DFT results

r2SCAN predicts that C49-TiSi2/GaAs(001) has an interfacial energy of 0.45 J/m^2.
r2SCAN+rVV10 with HSE06 band edges gives the R32 Ni3Se2(10-11)/Pa-3 PtP2(100) interface (remark: this method failed a lab check: a barrier's change between two metals on one substrate) a φBn of 1.02 eV and a φBp of 0.74 eV.
r2SCAN+rVV10 gives a Fm-3m PrH2(110)/P4/nmm SnO(001) junction (remark: this method failed a lab check: work of separation) an ideal work of separation (W_sep) of 0.69 J/m^2.
r2SCAN with HSE06 band edges gives a-Al2O3 covered by Bi3Co (remark: a learned potential made the glass; doubtful) a φBp of 4.059 eV.
r2SCAN with HSE06 band edges predicts that largely disordered Ba3Cd on amorphous ZrO2 with 4.5 O/nm² between them (remark: a learned potential made the glass; doubtful) has a φBp of 4.451 eV.
r2SCAN+rVV10 gives the CoAl(110)–rock salt-structured TiN(001) interface a separation work of 2.06 J/m^2, a work of adhesion (limited to the metal's work of cohesion) of 2.06 J/m^2, a Young–Dupré contact angle of 103 degrees and a film–substrate separation of 2.20 angstrom.
r2SCAN+rVV10 predicts that R-3m RbLaSe2(0001) on P4/nmm SnO(001) has an ideal work of separation (W_sep) of 0.16 J/m^2, a shortest film–substrate distance of 3.92 angstrom and an interface dipole (ID) of -1.58 eV.
r2SCAN with HSE06 band edges gives ScCo on Ge(001) (remark: this method failed its lab check) a φBn of 0.33 eV and a φBp of 0.32 eV.